Simulation summary

[PBE+D3(BJ)] InGaAlP₃ (Cc) (remark: doubtful: it includes the strain energy of another functional's geometry): energy per atom referenced to the Cm-ordered phase with 71% unlike pairs = -1.208 meV per atom
[Stillinger-Weber (force field)] Cd3SSeTe (Cm), Cm order with 57% unlike pairs: energy per atom referenced to the Cm-ordered phase with 71% unlike pairs = 5.492 meV per atom